formula & system & theory & remark & Bader charge of He [e] & largest displacement of an atom of the glass [Å] & strain energy of the glass [eV] \\
\hline
TiSi2O6 in non-crystalline form & one He atom, static geometry at the minimum-energy site of one simulation cell, centre 2.98 Å from the closest atom of the guest-free glass, closest contact He···O = 2.98 Å & r²SCAN+rVV10 & a learned potential made the glass & -0.01 & 0.02 & 0.00 \\